Simulation summary

Calculations on P21/c ZrO2 co-doped with 6.25% Gd and 3.12% Si on the cation sublattice, charge-compensated by vacancies on 1.56% of O sites (stress-free, one quasi-random Zr29Gd2SiO63 cell) with r2SCAN+rVV10 (remark: not checked against measurements) yield a shortest axis of the pseudocubic unit cell of 5.167 Å, a second-longest pseudocubic lattice parameter of 5.201 Å and a long-axis lattice parameter of the pseudocubic cell of 5.363 Å. With DD-r2SCAN, we obtain for Y on Hf's site in HfZrO4 in Pc (an ordered alloy, in its lowest form at each charge) (remark: not checked against measurements) a lowest principal value of the elastic dipole tensor for q = -1, E_F = E_VBM (positive = expansive) of 7.3 eV, an intermediate principal value of the elastic dipole tensor (positive = expansive) for charge state -1, Fermi level at the VBM of 10.6 eV and a largest eigenvalue of the defect force-dipole tensor at charge -1, with the Fermi level at the valence band edge (positive when the defect expands the lattice) of 14.0 eV. With r2SCAN molecular dynamics, we obtain for one impact of a neutral 25 eV Ar atom on Mo(110), with half a layer of O in threefold hollows (2×1) (incident along the normal, on a line that passes 0.72 Å from O 1.1 Å above the top and 0.97 Å from Mo 0.1 Å below the top, slab at 0 K, at the moment of the greatest force on the projectile) (remark: one trajectory, not a mean) a F_net on the projectile of 25.8 eV/Å, a projectile–nearest Mo distance of 1.80 Å, a projectile depth d below the host's uppermost atom (d < 0 above it) of -1.48 Å and a kinetic energy carried by the projectile of 1.66 eV. With HSE06, we obtain for W at the Al position (W(Al)) in AlN (in its lowest form at each charge) (remark: not checked against measurements) a lowest principal value of the elastic dipole tensor for q = +2, E_F = E_VBM (positive = expansive) of 1.8 eV, an intermediate principal value of the elastic dipole tensor (positive = expansive) for charge state +2, Fermi level at the VBM of 4.1 eV and a largest eigenvalue of the defect force-dipole tensor at charge +2, with the Fermi level at the valence band edge (positive when the defect expands the lattice) of 14.3 eV. Calculations on the reaction Mo(MeCp)(CO)2(NO) → Mo(MeCp)(CO)(NO)* + CO (Mo(MeCp)(CO)2(NO) = dicarbonyl(methylcyclopentadienyl)(nitrosyl)molybdenum) at a full inhibitor layer of acetylacetone (enol) (bound by Hacac + OH* → C5H7O2* + H2O; 3.6 per nm²) on a-Al2O3 (7.2 OH/nm²) (1.11 nm² cell) with rev-vdW-DF2//r2SCAN+rVV10 (remark: not checked against measurements; a surface atom is drawn up, over an unknown barrier; one patch of a glass that a learned potential made; the slab has a lower form) yield an energy change of reaction from isolated reactants to adsorbed products of 1.43 eV and a reaction energy between isolated reactants and isolated products of 1.57 eV. With r2SCAN, we obtain for an In atom (neighbours O at 2.01, 2.04 and 2.07 Å; H at 1.77 Å; nearest metal Ga at 3.32 Å; 1.77 Å from the defect) at an O vacancy holding two H (charge +2; as one H on metal and a hydroxyl; the missing O was bonded to 3 In; nearest metals In at 1.8 Å, In at 2.3 Å, In at 2.3 Å, In at 3.2 Å and In at 3.6 Å) in amorphous multicomponent oxide with In, Ga and Zn cations in a mole ratio of 10:1:1 (remark: such values missed their lab check, which had only other elements; a learned potential made the glass) a ¹¹⁵In nuclear quadrupole coupling constant (C_Q) of -62 MHz and an asymmetry parameter of the nuclear quadrupole interaction of 0.76. Calculations on HfCp(NMe2)3 adsorbed on bare β-Mo2N(001) (coverage 0.69 per nm², intact) with r2SCAN+rVV10 (remark: the surface is metastable, as it has a lower form) yield a shortest adsorbate–surface N–Mo distance of 2.25 Å, a maximum adsorption-induced Hf–N bond length change of 0.219 Å, a maximum adsorption-induced Hf–C bond length change of 0.110 Å and a maximum adsorption-induced C–N bond length change of 0.031 Å. Calculations on an O atom (bonded to 1 In and 3 Zn; 3.73 Å from the defect) at interstitial H (charge -1; as a hydroxyl; nearest metals Zn at 2.2 Å, In at 2.4 Å, Zn at 2.5 Å, In at 2.6 Å and Zn at 2.6 Å) in a-In-Zn-O (cation ratio In:Zn = 1:3) with LAK on r2SCAN geometries (remark: such values missed their lab check; a learned potential made the glass; it may ionize in a larger cell; metals trap two of the electrons, and in HSE06 such forms are almost never as stable as charge +1; includes a lasting rearrangement of the glass) yield a ¹⁷O quadrupole coupling constant (C_Q) of 1.01 MHz. Calculations on tantalum substituting for tungsten in a free-standing 2H Janus WSSe single layer with r2SCAN+rVV10 yield a q at E_F = E_VBM + E_g/2 of -1 e. Calculations on an interstitial O2 molecule in amorphous In-Ga oxide (In:Ga = 2:1) (charge 0, as a triplet O2 molecule, with O bonded to In at 2.60 Å, and O bonded to In at 2.54 Å) with r2SCAN (remark: a learned potential made the glass) yield an internuclear separation of the bonded O–O pair of 1.210 Å, a highest harmonic wavenumber of the defect with the host atoms frozen of 1522 cm-1 and an average Bader charge of those O atoms of -0.07 e. With RPBE//r2SCAN+rVV10, we obtain for the etch step *Ti + *OH + HCl(g) → *Ti-Cl + H2O(g) (HCl turning OH into H2O; once the site has reacted with 1 HCl) on clean rutile TiO2(110) surface (1.15 nm² cell) (remark: not checked against measurements; a better way to the gas may need less; sensitive to the slab's thickness) an energy to desorb the gaseous product of 0.83 eV. Calculations on Si substituting for one W atom at a depth of 4.6 Å in W(100) with rev-vdW-DF2 (remark: this method missed its lab check on pure metals) yield a reaction energy ΔE for host + Si(s) → Si-substituted host + W(s) of 0.88 eV.